- bare (100) surface of TiN, ordered monolayer of the alcohol C12H26O (R-OH → RO* + ½ H2, R = dodecyl), 3.2 molecules per nm², 2 per cell: rev-vdW-DF2 (remark: this kind of calculation missed its lab check; such tilts were far too large) mean chain tilt from the substrate normal 57 °